formula; system; theory; remark; result
amorphous InGaZnO4 (a-InGaZnO4); "O atom (bonded to 3 In and 1 Ga; 3.37 Å from the defect) at an O vacancy holding two H (charge +2; as one H on metal and a hydroxyl; the missing O was bonded to 1 In and 2 Ga; nearest metals Ga at 1.9 Å, Ga at 2.1 Å, In at 2.3 Å, Zn at 2.9 Å and Zn at 3.1 Å)"; r²SCAN; "such values missed their lab check; a learned potential made the glass; includes a lasting rearrangement of the glass"; "NQCC C_Q for ¹⁷O 2.39 MHz; asymmetry parameter of the nuclear quadrupole interaction 0.27"
amorphous SiO2 with 4.1×10¹⁴ OH/cm²; "bis(ethylcyclopentadienyl)ruthenium adsorbed on a full inhibitor layer of 1,3-diisopropylimidazol-2-ylidene (bound by IiPr + H* → C9H17N2*; 0.7 per nm²), 1.45 nm² supercell"; r2SCAN+rVV10; "one patch of a glass that a learned potential made; the slab has a lower form"; "nearest-neighbor distance from the molecule's Ru to surface H 2.60 angstrom; precursor Ru height relative to the top of the undisturbed layer (highest heavy atom) 0.6 angstrom; net Bader charge of the adsorbed molecule 0.05 e"